Compound	Space group	Case	Functional	Remark	Result
silicon (111) surface with one CH3 bonded to every outermost atom	-	F atom (bonded to Si of the surface) of reacted BF3 (split into CH3BF2 (with CH3 from the slab, with no bond to the surface) and F (on Si)), adsorbate coverage of 0.87 per nm²	r²SCAN on r²SCAN+rVV10 geometries	other products may be lower	net Bader charge of the fluorine atom in the ground state -0.88 e; F Bader charge (core-hole state, incl. hole charge) -0.08 e; increase in the adsorbate's Bader electron population with the core hole (an overestimate of the charge transfer) 0.22
gas-phase dissociation AlH2(OEt)⁻ → AlH2⁻ + OEt	-	-	ωB97M-V//ωB97X-D3(BJ)	not checked against measurements; a structure keeps a stray imaginary mode	D(0 K) 3.86 eV
ZrHfO4	Pc	O monovacancy paired with an O monovacancy, polar orthorhombic polymorph, Hf/Zr ordered on alternate (001) planes, net charge -2, on O sites with coordination shells [2 Hf at 2.04–2.13 Å + 1 Zr at 2.17 Å] and [2 Hf at 2.13–2.25 Å + 2 Zr at 2.13–2.26 Å]	r2SCAN	such values missed their lab check	initial-state O 1s core-level binding energy shift relative to the pristine crystal for an atom 2.3 Å from the defect center -0.07 eV; initial-state O 1s core-level binding energy shift relative to the pristine crystal for an atom 2.5 Å from the defect center -0.10 eV; initial-state O 1s BE shift vs. pristine bulk (one atom at 2.8 Å from the defect center, lower-valued of 2 distinct environments there) -0.30 eV; initial-state ΔEB(O 1s) w.r.t. perfect crystal (one atom at r = 2.8 Å from defect center, higher-valued of 2 site types at this r) -0.21 eV; initial-state O 1s core-level binding energy shift relative to the pristine crystal for an atom 2.9 Å from the defect center 0.35 eV; initial-state O 1s core-level binding energy shift relative to the pristine crystal for an atom 3.1 Å from the defect center -0.19 eV
a Si dangling bond (backed by three Si) with N in place of the Si near the interface of Al2O3 on Si(001)	-	0.9 Å into the Si from interface 1, the upper (001) face of Si against Al2O3	HSE06	one site in one model; one charge is only metastable; this method missed its lab check	thermodynamic charge-state transition energy (0/-1) from the top of the silicon valence band 1.77 eV; thermodynamic charge-state transition energy (0/-2) from the top of the silicon valence band 1.50 eV; thermodynamic charge-state transition energy (-1/-2) from the top of the silicon valence band 1.23 eV
dissociation of SiH2I2* into SiHI2* and H* on the Si-terminated TiSi(210) surface (lattice parameters b < c < a)	-	-	harmonic transition-state theory on optB88-vdW//rev-vdW-DF2	the same calculation in rev-vdW-DF2 missed its lab check on barriers; it probably has a faster way to split	decadic logarithm of the forward rate coefficient in s⁻¹ at 200 °C 10.3; decadic logarithm of the forward rate coefficient in s⁻¹ at 300 °C 10.8; decadic logarithm of the forward rate coefficient in s⁻¹ at 400 °C 11.1; log10 of the reaction probability per gas-surface collision at 300 °C 0.0
gas-phase reaction Al(hfac)I2 → Al(hfac)I + I	-	hfac: hexafluoroacetylacetonate	r²SCAN-D4//PBE0-D3(BJ)	not checked against measurements	ΔrH(298 K) 274.3 kJ/mol
neutral Si–N hydrolysis of Si(NH2)(OH)2-N(SiH3)2 (Si3N4 cluster model) in water	-	neat H₂O, associative path, 3 added explicit H₂O	PBE0-D3(BJ)/SMD//B3LYP-D4	this method missed its lab check; the change with temperature is unreliable; ωB97M-V's Si-N barriers are far below those from measured etch rates	lg(k/s⁻¹) per bond from Eyring theory in pure H2O at 80 °C 3.4; lg(k/s⁻¹) per bond from Eyring theory in pure H2O at 160 °C 3.3
O at the coincidence interface of Cu(111) with Si-terminated 3C-SiC(111)	-	one solute atom per 0.72 nm², matched at 13:9 surface cells, rotated by 13.9°, SiC strained by -1.4% and -1.4%	r2SCAN	not checked against measurements; an idealized interface, with no sites tried inside the SiC; the conductor would break within itself first; includes a transfer of charge that parted faces wouldn't have	energy to move a solute from an interstitial site in bulk Cu to the SiC fracture surface (negative if bound) -4.12 eV
near-interfacial nitrogen vacancy in the Al2O3/GaN(0001) system	-	in GaN, 1.5 Å from interface 1 (GaN (0001), Ga face, against Al2O3), 4 Ga neighbours	HSE06	one site in one model; shallow levels aren't counted; the defect moves or rebonds away from this site; includes a wider rearrangement of the stack	thermodynamically stable charge state for EF at the GaN valence band maximum 3 e; stable defect charge state at EF = EC of GaN 1 e
the reaction Ti(CH3CH(CH3)O)4(g) + 3 AlH3(N(CH3)3)(g) → Al3Ti(s) + 3 N(CH3)3(g) + 4 CH3C(CH3)O(g) + 13/2 H2(g)	-	-	optB88-vdW//rev-vdW-DF2	this method missed its lab check, putting depositions too far uphill	reaction energy without zero-point or thermal corrections 6.51 eV; Gibbs free energy of reaction at 200 °C and 1 bar partial pressure of each gas -0.59 eV; Gibbs free energy of reaction at 300 °C and 1 bar partial pressure of each gas -1.88 eV; Gibbs free energy of reaction at 400 °C and 1 bar partial pressure of each gas -3.18 eV
o-HfO2	Pca21	Si at an interstitial site, at the lowest point of the migration energy curve	HSE06	a rival form or path lies close; not checked against measurements	min eig(Pij), elastic dipole tensor, q = +4, EF − E_VBM = 0 (positive for expansion) 9.5 eV; intermediate principal value of the elastic dipole tensor (positive = expansive) for charge state +4, Fermi level at the VBM 19.9 eV; P1 in the +4 charge state for EF = Ev (elastic dipole principal values ordered P1 ≥ P2 ≥ P3, positive for dilatation of the crystal) 45.9 eV
cleavage of bromine from surface-bound SiHBr2, with SiHBr and Br both staying adsorbed, on Mo3Si(110) terminated by silicon	-	-	harmonic transition-state theory on r²SCAN+rVV10//rev-vdW-DF2	the same calculation in rev-vdW-DF2 missed its lab check on barriers	decadic logarithm of the forward rate coefficient in s⁻¹ at 200 °C 11.4; decadic logarithm of the forward rate coefficient in s⁻¹ at 300 °C 11.6; decadic logarithm of the forward rate coefficient in s⁻¹ at 400 °C 11.7; log10 of the reverse rate constant in s⁻¹ at 300 °C, per site at unit coverages 9.9
isolated neutral Sc–I atom pair	-	lowest potential curve found, separated-atom asymptote set to zero	scalar-relativistic ωB97M-V	not checked against measurements	two-body interaction energy at 2 Å separation 0.973 eV; two-body interaction energy at 2.2 Å separation -1.744 eV; two-body interaction energy at 2.4 Å separation -2.843 eV
CH3CHCH2(ads) → CH2CHCH2(ads) + H(ads) on CoAl(110) with mixed Al/Co termination	-	-	optB88-vdW//rev-vdW-DF2	not checked against measurements	reaction energy with each species adsorbed separately -0.20 eV
amorphous Al2O3 with 7.2 OH per nm²	-	reaction O-H* + MoO2Cl2 → O-MoO2Cl* + HCl at a full inhibitor layer of CF3C2H4SH (bound by CF3C2H4SH + OH* → C3H4SF3* + H2O; 2.7 per nm²), less one molecule per cell,, 1.11 nm² cell	optB88-vdW//r²SCAN+rVV10	not checked against measurements; from a constrained structure, not a true saddle; one patch of a glass that a learned potential made; the slab has a lower form	transition-state energy relative to the separated reactants -0.15 eV; ΔE‡ (from the adsorbed state) 1.25 eV
the sublimation Nb2I10(s) → Nb2I10(g)	-	molecular crystal, space group P-1, 1 formula unit per primitive cell	rev-vdW-DF2	this method missed its lab check on differences between like compounds; this functional's sublimation energies depend on the pseudopotentials	sublimation energy excluding zero-point and thermal contributions 224.0 kJ/mol; heat of sublimation at 298 K 219.1 kJ/mol; cohesive energy of the crystal relative to unrelaxed molecules 226.4 kJ/mol; ΔE_relax (isolated molecule, crystal geometry → optimized geometry) -2.4 kJ/mol